First-principles data

Crystal & System & Theory & Remark & EB(Ti 2p3/2) − EB(substrate Ti 2p3/2) [eV] \\
\hline
(111) surface of TiN with a full NH overlayer where the next nitrogen layer would lie & surface Ti atom (bonded to 5 N, and to N of the adsorbate; 1.1 Å below the adsorbate-free surface's top heavy atom; one of 2 alike) beside adsorbed atomic N, θ = 1.08 nm⁻² & PBEsol ΔSCF on r²SCAN+rVV10 geometries & its lab check passed, but had no case like this; an idealized termination; a bond of the surface opens & -0.07 \\